Simulation summary

Crystal  Space group  Method  Result
SrFe2Al10  Cmcm  r2SCAN  resistivity–mean free path product along the worst axis 56.2 ×10⁻¹⁶ Ω m²
Sc4RhCu3  Pmmm  r2SCAN  resistivity–mean free path product along the worst axis 10.7 ×10⁻¹⁶ Ω m²
CaMn8S16  P-3m1  r2SCAN+rVV10  resistivity–mean free path product along the worst axis 183 ×10⁻¹⁶ Ω m²; spin polarisation of the current 100 %
Y3Mg3CuGa2  P-62m  r2SCAN  resistivity–mean free path product along the worst axis 73.7 ×10⁻¹⁶ Ω m²